## HgCl3 [C2]
DD-r2SCANH results
calculated energy band gap: 5.02 eV

## Au1 Ge1 In2 Sr1 [#107], [110] axis strained uniaxially by -0.5%
HSE03 results
calculated energy band gap: 0.00 eV

## ZrMo2AlN4 [P3m1], on the lattice of WMo2AlN4
r2SCAN results
calculated energy band gap: 0.00 eV

## Ge6 Ta2 V1 [#21]
HSE06 results
calculated energy band gap: 0.00 eV

## Cu1 Ni1 Te1 [#216], P = 20 GPa
PBEsol results
calculated energy band gap: 0.00 eV

## Fr1 Sc1 Te2 [#194]
PBEsol results
calculated energy band gap: 0.72 eV

## MgSc3Fe2 [P4/mmm]
PBEsol results
calculated energy band gap: 0.00 eV

## Br6 Cu2 Mo1 [#148], (0001) biaxial strain, ε = -2.4%
HSE06+D3(BJ) results
remark: doubtful
calculated energy band gap: 0.33 eV